Computed values

* In2GaSb3 (Cc): PET-OMAD-S (machine-learned potential) ΔEf -0.08 eV per atom
* tetragonal NaNbO3 (P4/mbm): DFT-PBE (remark: doubtful: it includes the strain energy of another functional's geometry) ΔEf -2.51 eV per atom [lab value: NaNbO3 (orthorhombic, Pbcm): formation enthalpy -1287 kJ/mol (298 K)]
* Ir-Co compound IrCo5 (Cmmm), (010) face, 5.3 Å film: DFT-PBEsol electronic DOS in a window of about ±0.2 eV centered on the Fermi energy 1.904 states/eV per atom, degree of spin polarisation around EF -49.41 %, largest local spin magnetic moment μ_spin 1.889 Bohr magnetons
* molybdenum silicide MoSi (P-6m2): DFT-PBEsol lattice parameter a 3.098 angstrom, c lattice constant 3.499 angstrom, ρ_calc 7.083 g/cm3, mean distance to the closest neighbouring atom 2.502 angstrom, average distance from Mo to its 6 nearest neighbors 2.502 angstrom
* zinc-blende TiC(110) surface (F-43m), 10.0 Å film: DFT-PBE surface energy 1.88 J/m^2 [lab value: TiC (Fm-3m): mean surface energy 1.19 J/m² (face)]
* TiSnS2Se2 (P3m1), neutral missing Se atom (next to 3 Ti), 24-atom cell: hybrid DFT (HSE06) computed electronic gap between occupied and empty levels 0.000 eV
* zirconium tin sulfide ZrSn2S6 (C2/m): rev-vdW-DF2 computed energy gap 0.48 eV
* In3GaSe3S (P3m1): PBE+D3(BJ) computed largest gap near EF 0.480 eV, computed electronic gap between occupied and empty levels 0.480 eV